We ran r2SCAN shifted to the HSE06 gap on monoclinic LiTbW<sub>2</sub>O<sub>8</sub> (P2/c) and found that its long-wavelength index of refraction is 2.08, its ion-clamped dielectric constant is 4.32, its optical constant n at 589 nm is 2.13, its long-wavelength Δn is 0.101, its birefringence Δn at 589 nm is 0.109 and its Abbe number is 31.

When monoclinic K<sub>2</sub>Sc<sub>2</sub>SnO<sub>6</sub> (C2/m) is calculated with r2SCAN shifted to the HSE06 gap, the long-wavelength index of refraction is 1.80, the ion-clamped dielectric constant is 3.25, the optical constant n at 589 nm is 1.83, the long-wavelength Δn is 0.112, the birefringence Δn at 589 nm is 0.122 and the Abbe number is 39.

We ran r2SCAN+U shifted to the HSE06 gap on SrVF5 (C2/c) and found that its long-wavelength index of refraction is 1.45, its ion-clamped dielectric constant is 2.10, its optical constant n at 589 nm is 1.46, its long-wavelength Δn is 0.056, its birefringence Δn at 589 nm is 0.060 and its Abbe number is 72.

When rhombohedral ErY<sub>3</sub>S<sub>6</sub> (R-3) is calculated with r2SCAN+rVV10 shifted to the HSE06 gap, the long-wavelength index of refraction is 2.32, the ion-clamped dielectric constant is 5.39, the optical constant n at 589 nm is 2.44, the long-wavelength Δn is 0.033, the birefringence Δn at 589 nm is 0.035 and the Abbe number is 16.

When orthorhombic LiBiOS (Pca2<sub>1</sub>) is calculated with r2SCAN shifted to the HSE06 gap + spin-orbit coupling, the long-wavelength index of refraction is 3.81, the ion-clamped dielectric constant is 14.5, the optical constant n at 589 nm is 4.30, the long-wavelength Δn is 2.017, the birefringence Δn at 589 nm is 2.497 and the direct absorption onset at α = 1 μm⁻¹ is 0.83 eV.

We ran r2SCAN shifted to the HSE06 gap on marcasite-type ruthenium diarsenide and found that its long-wavelength index of refraction is 4.11, its ion-clamped dielectric constant is 16.9, its optical constant n at 589 nm is 4.99, its long-wavelength Δn is 0.568, its birefringence Δn at 589 nm is 0.692 and its direct absorption onset at α = 1 μm⁻¹ is 1.57 eV.

We ran r2SCAN+U+rVV10 shifted to the HSE06 gap on triclinic C<sub>10</sub>H<sub>28</sub>Co<sub>2</sub>N<sub>2</sub>O<sub>18</sub> (P-1) and found that its long-wavelength index of refraction is 1.61, its ion-clamped dielectric constant is 2.60, its optical constant n at 589 nm is 1.63, its long-wavelength Δn is 0.125, its birefringence Δn at 589 nm is 0.132 and its Abbe number is 58.

We ran r2SCAN shifted to the HSE06 gap on monoclinic FeSeS (P2<sub>1</sub>/c) and found that its long-wavelength index of refraction is 3.64, its ion-clamped dielectric constant is 13.3, its optical constant n at 589 nm is 4.26, its long-wavelength Δn is 0.383, its birefringence Δn at 589 nm is 0.570 and its direct absorption onset at α = 1 μm⁻¹ is 2.37 eV.

We ran r2SCAN+rVV10 shifted to the HSE06 gap on monoclinic C<sub>13</sub>H<sub>11</sub>N<sub>3</sub>O<sub>3</sub> (Pc) and found that its long-wavelength index of refraction is 2.14, its ion-clamped dielectric constant is 4.56, its optical constant n at 589 nm is 3.24, its long-wavelength Δn is 0.791, its birefringence Δn at 589 nm is 2.628 and its direct absorption onset at α = 1 μm⁻¹ is 2.13 eV.

When hexagonal Ho<sub>2</sub>OSeF<sub>2</sub> (P6<sub>3</sub>/m) is calculated with r2SCAN shifted to the HSE06 gap, the long-wavelength index of refraction is 2.12, the ion-clamped dielectric constant is 4.49, the optical constant n at 589 nm is 2.18, the long-wavelength Δn is 0.106, the birefringence Δn at 589 nm is 0.128 and the Abbe number is 24.

We ran r2SCAN shifted to the HSE06 gap on triclinic Rb<sub>2</sub>U<sub>3</sub>O<sub>8</sub>(TeO<sub>3</sub>)<sub>2</sub> (P-1) and found that its long-wavelength index of refraction is 1.87, its ion-clamped dielectric constant is 3.49, its optical constant n at 589 nm is 1.91, its long-wavelength Δn is 0.103, its birefringence Δn at 589 nm is 0.112 and its Abbe number is 27.

When rhombohedral Li<sub>2</sub>PbMnBr<sub>6</sub> (R3) is calculated with r2SCAN+U+rVV10 shifted to the HSE06 gap, the long-wavelength index of refraction is 2.03, the ion-clamped dielectric constant is 4.11, the optical constant n at 589 nm is 2.10, the long-wavelength Δn is 0.019, the birefringence Δn at 589 nm is 0.020 and the Abbe number is 20.

We ran r2SCAN+rVV10 shifted to the HSE06 gap on triclinic C<sub>7</sub>H<sub>15</sub>BF<sub>3</sub>N<sub>3</sub>O<sub>3</sub>S (P-1) and found that its long-wavelength index of refraction is 1.59, its ion-clamped dielectric constant is 2.51, its optical constant n at 589 nm is 1.60, its long-wavelength Δn is 0.112, its birefringence Δn at 589 nm is 0.121 and its Abbe number is 52.

We ran r2SCAN+rVV10 shifted to the HSE06 gap on triclinic C<sub>12</sub>H<sub>12</sub>O<sub>3</sub> (P-1) and found that its long-wavelength index of refraction is 1.83, its ion-clamped dielectric constant is 3.36, its optical constant n at 589 nm is 1.93, its long-wavelength Δn is 0.553, its birefringence Δn at 589 nm is 0.718 and its Abbe number is 9.1.

We ran r2SCAN+rVV10 shifted to the HSE06 gap on trigonal ThPo<sub>2</sub> (P-3m1) and found that its long-wavelength index of refraction is 3.10, its ion-clamped dielectric constant is 9.63, its optical constant n at 589 nm is 4.25, its long-wavelength Δn is 0.365, its birefringence Δn at 589 nm is 1.343 and its direct absorption onset at α = 1 μm⁻¹ is 1.86 eV.

We ran r2SCAN+rVV10 shifted to the HSE06 gap on monoclinic C<sub>16</sub>H<sub>8</sub>N<sub>6</sub> (P2<sub>1</sub>/c) and found that its long-wavelength index of refraction is 1.88, its ion-clamped dielectric constant is 3.55, its optical constant n at 589 nm is 1.97, its long-wavelength Δn is 0.471, its birefringence Δn at 589 nm is 0.547 and its Abbe number is 13.

We ran r2SCAN+rVV10 shifted to the HSE06 gap on ThPuCl6 (R-3) and found that its long-wavelength index of refraction is 2.15, its ion-clamped dielectric constant is 4.64, its optical constant n at 589 nm is 1.99, its long-wavelength Δn is 0.114, its birefringence Δn at 589 nm is 0.549 and its direct absorption onset at α = 1 μm⁻¹ is 1.37 eV.

When tetragonal beryllium oxide (BeO) (I4/m) is calculated with r2SCAN shifted to the HSE06 gap, the long-wavelength index of refraction is 1.61, the ion-clamped dielectric constant is 2.58, the optical constant n at 589 nm is 1.62, the long-wavelength Δn is 0.000, the birefringence Δn at 589 nm is 0.000 and the Abbe number is 100. Measurements on BeO (P63mc) find a refractive index of 1.716 (powder, fired at 1300 C). Measurements on BeO (bromellite, P63mc) find a size of the birefringence of 0.015 (at 589 nm). Measurements on BeO (wurtzite, P63mc) find an electronic permittivity of 2.95.

When FeAlF6 (P-31c) is calculated with r2SCAN+U shifted to the HSE06 gap, the long-wavelength index of refraction is 1.50, the ion-clamped dielectric constant is 2.25, the optical constant n at 589 nm is 1.51, the long-wavelength Δn is 0.017, the birefringence Δn at 589 nm is 0.019 and the Abbe number is 48.

We ran r2SCAN shifted to the HSE06 gap on hexagonal TlPuO<sub>2</sub>(CO<sub>3</sub>) (P6<sub>3</sub>/mmc) and found that its long-wavelength index of refraction is 1.84, its ion-clamped dielectric constant is 3.39, its optical constant n at 589 nm is 1.86, its long-wavelength Δn is 0.166, its birefringence Δn at 589 nm is 0.173 and its Abbe number is 52.

When monoclinic C<sub>6</sub>H<sub>8</sub>K<sub>2</sub>O<sub>8</sub> (P2<sub>1</sub>/c) is calculated with r2SCAN+rVV10 shifted to the HSE06 gap, the long-wavelength index of refraction is 1.60, the ion-clamped dielectric constant is 2.55, the optical constant n at 589 nm is 1.61, the long-wavelength Δn is 0.096, the birefringence Δn at 589 nm is 0.100 and the Abbe number is 67.

We ran r2SCAN shifted to the HSE06 gap on tetragonal LuBiO<sub>4</sub> (I4<sub>1</sub>/a) and found that its long-wavelength index of refraction is 2.33, its ion-clamped dielectric constant is 5.44, its optical constant n at 589 nm is 2.56, its long-wavelength Δn is 0.136, its birefringence Δn at 589 nm is 0.171 and its direct absorption onset at α = 1 μm⁻¹ is 2.34 eV.

When monoclinic TbWN<sub>3</sub> (P2<sub>1</sub>/m) is calculated with r2SCAN shifted to the HSE06 gap, the long-wavelength index of refraction is 2.53, the ion-clamped dielectric constant is 6.40, the optical constant n at 589 nm is 2.69, the long-wavelength Δn is 0.141, the birefringence Δn at 589 nm is 0.176 and the Abbe number is 11.

We ran r2SCAN+rVV10 shifted to the HSE06 gap on C5H4ClGeNOS (P21/c) and found that its long-wavelength index of refraction is 1.96, its ion-clamped dielectric constant is 3.82, its optical constant n at 589 nm is 2.03, its long-wavelength Δn is 0.064, its birefringence Δn at 589 nm is 0.071 and its Abbe number is 16.